Task: estimate the r2SCAN meta-GGA result for H interstitial defect in the vicinity of the orthorhombic Hf₀.₅Zr₀.₅O₂(100)/a-SiO₂ interface (1.8 Å into the amorphous SiO2 from interface 1, bonded to 1 O at charge +1, bonded to 1 Si at charge -1, Fermi level at the VBM of orthorhombic Hf0.5Zr0.5O2, against H2 molecules) (remark: one site in one model; its depth differs with its charge; not checked against measurements).
Answer: formation energy (charge +1) -2.98 eV and formation energy (charge -1) 3.46 eV

Q: What does binary-encounter-Bethe (BEB) theory on G0W0 levels//ωB97X-D3(BJ) give for gaseous VCl3(NHtBu) (name: (tert-butylamido)trichlorovanadium) (remark: not checked against measurements)?
A: The peak total electron-impact ionization cross section is 27.4 Å² and the electron energy at the peak of the ionization cross section is 74 eV.

Task: estimate the HSE06 hybrid DFT result for Au in an interstitial position (Auᵢ) in HZO in P1̄, No. 2 (ordered structure, atoms exchanged with the bulk elements) (remark: a lower state may be missing; not checked against measurements).
Answer: formation energy with Fermi level in mid gap 5.60 eV, most stable charge with Fermi level in mid gap 1 e, formation energy with Fermi level at valence band top (charge +3) -1.48 eV, formation energy with Fermi level at valence band top (charge +1) 2.88 eV and formation energy with Fermi level at valence band top (charge -1) 10.51 eV

Task: estimate the DFT-LDA result for La-substituted Pbca HfO₂ (antipolar orthorhombic), La/(all cations) = 12.5%, compensating O vacancy site fraction = 3.12% (in-plane lattice fixed to the polar phase's (111) plane at 0% biaxial strain, most stable orientation of this phase, one Hf₂₈La₄O₆₂ special quasirandom structure) (remark: not checked against measurements).
Answer: shortest edge of the pseudocubic cell 5.018 Å, middle edge of the pseudocubic cell 5.104 Å and longest edge of the pseudocubic cell 5.218 Å

Q: What does harmonic transition-state theory on RPBE//rev-vdW-DF2 give for decomposition of surface-bound Ru(cyclo-CH₂CHCHCHCHCH)(C₆H₆) to adsorbed Ru(C₆H₆) and adsorbed cyclo-CH₂CHCHCHCHCH on ruthenium (0001) (remark: an adsorbate's ring lies on the surface, and has nearly left its metal; the barrier may be far too high, as the path may not begin at the reactant's lowest pose)?
A: The log10 of the forward rate constant in s⁻¹ (200 °C) is 12.5, the log10 of the forward rate constant in s⁻¹ (300 °C) is 12.8 and the log10 of the forward rate constant in s⁻¹ (400 °C) is 13.1.

Task: estimate the r2SCAN meta-GGA result for a Zn atom (bonded to 4 O; 3.29 Å from the defect) at an O vacancy holding one H (charge -1; as H on metal; the missing O was bonded to 1 Ga and 3 Zn; nearest metals Zn at 1.7 Å, Ga at 2.1 Å, Zn at 2.5 Å, Zn at 2.8 Å and In at 2.8 Å) in amorphous In-Ga-Zn oxide (In:Ga:Zn = 2:1:2) (remark: not checked against measurements; a learned potential made the glass; it may ionize in a larger cell; metals trap two of the electrons, and in HSE06 such forms are almost never as stable as charge +1; without the cell's charged background, about 0.2 eV higher per unit of positive charge; with the core hole its sign may differ).
Answer: initial-state Zn 1s binding-energy shift (relative to its element's mean in the defect-free film) -0.51 eV and initial-state Zn 1s binding-energy shift (relative to the same atom without the defect) -0.36 eV

Task: estimate the detailed balance with unit sticking on rev-vdW-DF2 result for SiI₃CH₃ adsorbed on the (110) facet of Mo₅Si₃ with Si as the terminating layer (remark: this method missed its lab check on binding energies).
Answer: log10 of the desorption rate constant in s⁻¹ (200 °C) 9.0, log10 of the desorption rate constant in s⁻¹ (300 °C) 10.4 and log10 of the desorption rate constant in s⁻¹ (400 °C) 11.3

Task: estimate the RPBE//rev-vdW-DF2 result for the reaction Ni(iPr-amd)2* → Ni(iPr-amd)* + iPr-amd* on Al/Ni-terminated NiAl(110) precovered with 12.2 Al per nm² (1.64 nm² cell, iPr-amd: N,N'-diisopropylacetamidinate) (remark: the saddle has no imaginary mode on a rigid slab; the surface itself rearranges; the clean surface was searched harder than the layer; it binds differently on the clean surface).
Answer: energy of the transition state less that on the clean surface, both relative to the gas -1.65 eV

Task: estimate the HSE06 hybrid DFT result for C on Al's site next to Zn on Al's site in α-Al2O3 in R-3c (charge +2, spin 1, about C1 symmetry, nucleus: O with 4 Al at 1.86 to 2.03 Å, 2.54 Å from the atom with the most spin).
Answer: principal ¹⁷O hyperfine value (smallest in size) 1.03 MHz, principal ¹⁷O hyperfine value (middle in size) 1.05 MHz, principal ¹⁷O hyperfine value (largest in size) -20.3 MHz and core-polarization part of the isotropic ¹⁷O hyperfine coupling 5.80 MHz

Q: What does HSE06-D3(BJ) on r2SCAN+rVV10 geometries give for a heterobilayer of ZrSSe over HfSe₂, stacked AbC CaB, with atomic planes S, Zr, Se from the bottom up in the upper layer (anion positions in capital letters, lowest plane first, strained to remove the lattice mismatch) (remark: not checked against measurements; sensitive to the layer spacing, which this method didn't relax)?
A: The energy relative to AbC AbC stacking is 128.36 meV per unit cell.

Q: What does r2SCAN molecular dynamics give for the recoil ejection of Ge from the surface of Ge(100)-(2×1), with one H on each dimer atom (kick along the outward normal to the Ge atom, which has 4 Ge-Ge bonds to the surface and lies 2.72 Å below the highest atom, 1.28 nm² cell at 0 K, one trajectory after a recoil of 10.96 eV)?
A: The rise of the Ge (at 9.8 fs) is 0.52 Å, the rise of the Ge (at 21.07 fs) is 1.05 Å, the rise of the Ge (at 33.42 fs) is 1.56 Å, the rise of the Ge (at 46.62 fs) is 2.08 Å, the rise of the Ge (at 59.82 fs) is 2.56 Å and the rise of the Ge (at 73.02 fs) is 3.01 Å.

Task: estimate the HSE06 hybrid DFT result for F on O's site next to a vacancy of O in HfSiO4 in I41/amd (charge 0, spin 1/2, about Cs symmetry, nucleus: O with 1 Si at 1.63 Å and 2 Hf at 2.12 to 2.25 Å, 3.03 Å from the atom with the most spin, mean of 2 alike) (remark: this charge is never the stable one).
Answer: principal ¹⁷O hyperfine value (smallest in size) -22.2 MHz, principal ¹⁷O hyperfine value (middle in size) -22.5 MHz, principal ¹⁷O hyperfine value (largest in size) -41.0 MHz and core-polarization part of the isotropic ¹⁷O hyperfine coupling 4.61 MHz

Task: estimate the rev-vdW-DF2 result for SiH₄ on acac-precovered Rh(211) (1.7 acac/nm²) (1.78 nm² cell, acac: acetylacetonate) (remark: this method missed its lab check on clean surfaces; an adsorbed state may be short-lived; only a state on top of the layer, and a chemisorbed one may have been missed; it may split as it lands).
Answer: adsorption energy (negative if bound) -0.26 eV

Q: What does HSE06 hybrid DFT give for interstitial H near the Al₂O₃–InP(001) interface (In-terminated InP) (1.7 Å into the InP from interface 2, the lower cation-terminated (001) face of InP against Al2O3, bonded to 1 P at charge +1, bonded to 1 P at charge -1) (remark: one site in one model; one charge is only metastable; its depth differs with its charge; this method missed its lab check; includes rebonding)?
A: The mass-weighted displacement ΔQ between the charge states (+1/-1) is 14.0 amu^½ Å.

Task: estimate the HSE06-D3(BJ)//r2SCAN+rVV10 result for the etch step (*N)2SiF2 + HCl(g) → (*N)SiClF2 + *NH (HCl breaking the Si-N back bond; once the site has reacted with 1 HF) on amorphous Si₃N₄ functionalized with NH₂ (4.3/nm²) and NH (4.3/nm²) (central Si with r(Si–F) = 1.59, 1.60 Å and r(Si–N) = 1.71, 1.73 Å before reaction, scissile bond 1.71 Å, A_cell = 1.16 nm²) (remark: r2SCAN+rVV10 missed its lab check on barriers; a higher saddle may lie on the way; its edge-sharing tetrahedra may be unusually reactive; one patch of a glass that a learned potential made; one site of one small amorphous model; the saddle covers only a later part of the step; the saddle covers only part of the step; the saddle may be that of another motion; the surface is metastable, as it has a lower form).
Answer: reverse barrier 0.88 eV

Task: estimate the optB88-vdW//rev-vdW-DF2 result for the reaction Al(N(CH3)2)(dmap)* → Al(dmap)* + N(CH3)2* on Al-terminated Ni2Al3(10-11) (dmap: 1-dimethylamino-2-propoxide) (remark: this method puts whole depositions too far uphill).
Answer: reaction energy (each species adsorbed separately) 0.10 eV

Task: estimate the HSE06 on r2SCAN geometries result for an In atom (bonded to 5 O at 2.06 to 2.15 Å) in amorphous In-Zn oxide (In:Zn = 5:1) (defect-free, quenched sample 3) (remark: such values missed their lab check, which had only other elements; a learned potential made the glass).
Answer: quadrupole coupling C_Q of ¹¹⁵In 254 MHz

Task: estimate the HSE06 hybrid DFT result for substitutional Nb on the Ge site (NbGe) in rutile germanium dioxide in P4₂/mnm, No. 136 (remark: this method missed its lab check on levels).
Answer: emission width at 300 K (hole capture at charge 0) 0.68 eV

Q: What does r2SCAN meta-GGA give for substitutional B on the Se site (BSe) in MgZn₃Se₄ in P4̄3m, No. 215 (ordered alloy) (remark: the spin is unsure)?
A: The unpaired electrons (charge +5) is 0.0, the unpaired electrons (charge +3) is 0.0, the unpaired electrons (charge 0) is 1 and the unpaired electrons (charge -2) is 1.

Q: What does r2SCAN ΔSCF on r2SCAN+rVV10 geometries give for a C atom (bonded to 3 H and Si; one of 3 alike) of intact adsorbed SiHMe3 on bare Si0.5Ge0.5(100), with buckled dimers (p(2×2)) (coverage 0.82 per nm²) (remark: its lab check passed, but had no case like this; one random arrangement of the alloy)?
A: The core-level C 1s binding energy (from the vacuum level of the adsorbate-free surface, calibrated to one measured line) is 289.45 eV.

Task: estimate the G0W0 from r2SCAN + r2SCAN+rVV10 relaxation energies result for Ag on Mo's site in 2H-MoSe2 in P63/mmc (remark: not converged with the cell's size; less sure for a partly filled d or f shell; not checked against measurements).
Answer: transition level above valence band (+1/0) 0.16 eV

Task: estimate the LAK on r2SCAN geometries result for an In atom (bonded to 4 O and 1 H; to 5 O without the defect; 2.09 Å from the defect) at an O vacancy holding one H (charge +1; as H on metal; the missing O was bonded to 3 In and 1 Zn; nearest metals In at 2.1 Å, In at 2.2 Å, Zn at 2.2 Å, In at 2.4 Å and Ga at 2.9 Å) in amorphous In-Ga-Zn-O (In:Ga:Zn = 3:1:1) (remark: such values missed their lab check, which had only other elements; a learned potential made the glass).
Answer: quadrupole coupling C_Q of ¹¹⁵In -131 MHz

Q: What does binary-encounter-Bethe (BEB) theory on Hartree-Fock orbitals with an ωB97M-V threshold give for gaseous Nb(tBu)F4 (name: (tert-butyl)tetrafluoroniobium) (remark: not checked against measurements)?
A: The peak total electron-impact ionization cross section is 16.5 Å² and the electron energy at the peak of the ionization cross section is 96 eV.

Task: estimate the r2SCAN meta-GGA result for the O-H pair (Oᵢ–Hᵢ) in monoclinic hafnium oxide (spin-polarized, total moment 0 μB at charge state +1 and 1 μB at charge state 0, not the lowest-energy structure but a metastable one at charge state 0) (remark: one charge is never the lowest (negative U); such values missed their lab check).
Answer: effective phonon energy (charge +1, along the +1/0 configuration coordinate) 42 meV and effective phonon energy (charge 0, along the +1/0 configuration coordinate) 30 meV